r²SCAN predicts that a neutral N interstitial in Sc3InAl2N6 in P4mm (48-atom cell, from the pure elements) has a formation energy of 6.30 eV. rev-vdW-DF2 predicts that a neutral molybdenum vacancy (VMo) in MoWTe<sub>4</sub> in No. 51 (24-atom supercell, referenced to the pure elements) has a formation energy of 3.04 eV.